{"formula": "La1 Ni1 Ru1 Si2", "sg": "I-4m2, tetragonal", "case": "(101)-oriented surface, Si termination above Ru", "xc": "DFT (r2SCAN)", "electron work function [eV]": 4.61}
{"formula": "Cu1 Ho1 S2", "sg": "Pnma, orthorhombic", "case": "copper-on-holmium antisite defect", "xc": "DD-RSH-CAM", "remark": "further charges may be stable; 4f levels left out", "(-/2-) double acceptor level above the valence band [eV]": 1.53, "(-/2-) double acceptor level below the conduction band [eV]": 1.50}
{"formula": "Ir1 O6 Pd1 Sr3", "sg": "C2/c, monoclinic", "case": "(110)-oriented surface, O termination above Sr, from the bulk band edges", "xc": "DFT (r2SCAN)", "ionisation energy [eV]": 3.57}
{"formula": "Rb1 S2 Y1", "sg": "R-3m, rhombohedral", "case": "rubidium vacancy", "xc": "r2SCAN+rVV10 with HSE06 band edges", "ZPL energy for electron capture by the 0 charge state [eV]": 2.85, "reorganisation energy λ for electron capture by a centre of charge 0 [eV]": 0.50, "average vibrational quantum for electron capture by a centre of charge 0 [meV]": 26, "Huang–Rhys factor (lower bound) for electron capture in the 0 charge state": 19.1, "classical CC-diagram barrier to nonradiative electron trapping by a defect of charge 0 [eV]": 2.75, "PL peak position for radiative electron capture by the 0 charge state [eV]": 2.35}
{"formula": "In3 O4 P1", "sg": "P63, hexagonal", "case": "interstitial copper atom, growth conditions most conducive to defect formation", "xc": "r2SCAN with HSE06 band edges", "formation energy with the Fermi level at midgap [eV]": 1.13}
{"formula": "F6 Rb2 Th1", "sg": "P-62m, hexagonal", "case": "barium-for-rubidium substitution", "xc": "r2SCAN with HSE06 band edges", "remark": "further charges may be stable", "N_unpaired (q = +1)": 0.00, "N_unpaired (q = 0)": 1}
{"formula": "CaV0.125Zr0.875O3", "sg": "Pnma", "case": "random alloy", "xc": "r2SCAN+U", "atomic volume [Å³/atom]": 12.6}
{"formula": "Al7 Ga1 N8", "sg": "Cm, monoclinic", "case": "silicon-for-aluminum substitution, Wyckoff site 4b, x = 0.25, y = 0.25, z = 0.5", "xc": "DD-RSH-CAM", "remark": "further charges may be stable", "(+/0) donor level above the valence band [eV]": 5.99, "(+/0) donor level below the conduction band [eV]": 0.06}
{"formula": "Bi1 In3 Te6", "sg": "P21/m, monoclinic", "case": "indium vacancy, Wyckoff position 2e (0.46, 0.25, 0.66), at the chemical potential limit most favorable to the defect", "xc": "r2SCAN+rVV10 with HSE06 band edges", "remark": "further charges may be stable", "formation energy with the Fermi level at midgap [eV]": -0.01}
{"formula": "RbBe2P3O10", "sg": "C2/c", "case": "interstitial Be", "xc": "r2SCAN with HSE06 band edges", "(2+/0) transition level above the valence band [eV]": 3.75, "(2+/0) transition level below the conduction band [eV]": 3.85}
{"formula": "rutile-type nickelous fluoride", "case": "(101)-oriented surface, F termination above Ni", "xc": "r2SCAN+U", "on-site magnetic moment μ of the outermost Ni atoms [μ_B]": 1.71}
{"formula": "gallium monoarsenide (GaAs)", "case": "interstitial hafnium diffusion, zinc-blende, +1 charge state, unpaired electrons: 3", "xc": "RPA+ on r2SCAN's orbitals", "remark": "The search reached its limit of time before it had tried every likely hop, so a lower path is likelier than usual; If the spin changes on the way, to 1 unpaired electrons, the barrier in r2SCAN could be as low as 0.88 eV", "migration barrier in all three dimensions [eV]": 1.82}
{"formula": "Be1 Ge1 Na2 O4", "sg": "P21/c, monoclinic", "case": "(10-2)-oriented surface, Na termination above O", "xc": "DFT (r2SCAN)", "outward relaxation of surface Na atoms relative to the slab center [angstrom]": -0.15}
{"formula": "Ba1 Rh2 Si9", "sg": "C2/c, monoclinic", "case": "(010)-oriented surface, half a layer of Si termination above Ba, from the bulk band edges", "xc": "hybrid DFT (HSE06)", "electron affinity χ [eV]": 4.27}
{"formula": "barium zinc oxide (BaZnO2)", "sg": "P3121, trigonal", "case": "zinc vacancy", "xc": "r2SCAN with HSE06 band edges", "remark": "further charges may be stable", "N_unpaired (q = +2)": 0.00, "N_unpaired (q = +1)": 1, "N_unpaired (q = 0)": 2, "N_unpaired (q = -1)": 1, "N_unpaired (q = -2)": 0.00}
{"formula": "In1 Ir2 Mg2 Rh1 Y3", "sg": "Amm2, orthorhombic", "case": "(031)-oriented surface, MgIn termination above RhIr2", "xc": "DFT (r2SCAN)", "electron work function [eV]": 3.90}
{"formula": "C14H20CoCuN4O12", "sg": "P-1, triclinic", "case": "(100)-oriented surface, O termination above H and HO", "xc": "r2SCAN+rVV10", "on-site magnetic moment μ of the outermost Cu atoms [μ_B]": 0.64, "on-site magnetic moment μ of the outermost Co atoms [μ_B]": 2.58}
{"formula": "indium gallium zinc oxide (InGaZnO4)", "sg": "P2/m, monoclinic", "case": "pair made of a gallium vacancy and a magnesium-for-zinc substitution, ordered mixed crystal", "xc": "DFT (r2SCAN)", "remark": "v_Ga can rearrange into a lower defect", "binding energy Eb ((Mg_Zn-V_Ga)³⁻ from Mg_Zn⁰ + V_Ga³⁻, positive = bound) [eV]": 0.01}
{"formula": "Ag3Co(CN)6", "sg": "P-31m", "case": "(10-10) surface, ending in half a plane of Ag over 2 N", "xc": "DFT (r2SCAN)", "isotropic part of the surface stress tensor (positive for tension) [N/m]": -0.1}
{"formula": "Gd1 Ge2 Ru2", "sg": "I4/mmm, tetragonal", "case": "(001)-oriented surface, half a layer of Gd termination above Ge", "xc": "DFT (r2SCAN)", "electron work function [eV]": 2.59}
{"formula": "elemental silicon (Si)", "case": "interstitial iron diffusion, diamond-cubic, neutral, unpaired electrons: 2", "xc": "hybrid DFT (HSE06)", "migration barrier in all three dimensions [eV]": 0.73}
{"formula": "B4 Co2 Mo1", "sg": "Immm, orthorhombic", "case": "(011)-oriented surface, B termination above B and Co", "xc": "DFT (r2SCAN)", "specific surface energy [J/m^2]": 3.18}
{"formula": "double perovskite NaLa2IrO6", "case": "(001)-oriented surface, 1.5 O (out of 2 O) termination above NaIr, from the bulk band edges", "xc": "hybrid DFT (HSE06)", "ionisation energy [eV]": 5.38}
{"formula": "cubic Sc2O3", "sg": "Ia-3", "case": "Sc vacancy", "xc": "DFT (r2SCAN)", "(0/3-) transition level above the valence band [eV]": 0.96}
{"formula": "Al1 In1 P2", "sg": "I-42d, tetragonal", "case": "(101)-oriented surface, half a layer of P termination above In, from the bulk band edges", "xc": "hybrid DFT (HSE06)", "electron affinity χ [eV]": 3.20}
{"formula": "Ag1 Rb1 S3 U1", "sg": "Cmcm, orthorhombic", "case": "(010)-oriented surface, Rb termination above 2 S", "xc": "r2SCAN+rVV10", "on-site magnetic moment μ of the outermost U atoms [μ_B]": 1.94}
{"formula": "Cu1 Mn1 Te4", "sg": "P2/m, monoclinic", "case": "(100)-oriented surface, Te termination above Te and CuMn", "xc": "r2SCAN+rVV10", "outward relaxation of surface Te atoms relative to the slab center [angstrom]": 0.07}
{"formula": "F2 Fe1 O2 Sb1", "sg": "C2/c, monoclinic", "case": "(11-1)-oriented surface, F termination above Sb", "xc": "r2SCAN+U", "on-site magnetic moment μ of the outermost Fe atoms [μ_B]": 3.92}
{"formula": "disilicon dinitride oxide (Si2N2O)", "sg": "Cmc21, orthorhombic", "case": "pair made of a phosphorus-for-silicon substitution and a fluorine-for-oxygen substitution", "xc": "DFT (r2SCAN)", "minimum computed energy of the pair at 3.34 Å relative to the pair at its shortest separation (total charge +2) [eV]": -0.58, "minimum computed energy of the pair at 3.69 Å relative to the pair at its shortest separation (total charge +2) [eV]": -0.64, "minimum computed energy of the pair at 3.76 Å relative to the pair at its shortest separation (total charge +2) [eV]": -0.66, "minimum computed energy of the pair at 4.0 Å relative to the pair at its shortest separation (total charge +2) [eV]": -0.68}
{"formula": "zinc-blende cadmium(II) telluride", "case": "pair made of a tellurium vacancy and a cadmium vacancy", "xc": "hybrid DFT (HSE06)", "(2+/0) transition level above the valence band [eV]": 0.10, "(2+/0) transition level below the conduction band [eV]": 1.41}
{"formula": "Ga2 La1 Ni2 Sc1", "sg": "P-3m1, trigonal", "case": "(10-10)-oriented surface, LaSc termination above NiGa and, on the other side, NiGa termination above NiGa", "xc": "DFT (r2SCAN)", "mean specific surface energy [J/m^2]": 1.56, "isotropic part of the mean tensile surface stress [N/m]": 0.4}
{"formula": "GaTeCl", "sg": "Pnnm", "case": "Te vacancy", "xc": "DD-RSH-CAM", "remark": "further charges may be stable", "(2+/0) transition level above the valence band [eV]": 1.27, "(2+/0) transition level below the conduction band [eV]": 2.33, "(0/2-) transition level above the valence band [eV]": 2.79, "(0/2-) transition level below the conduction band [eV]": 0.81}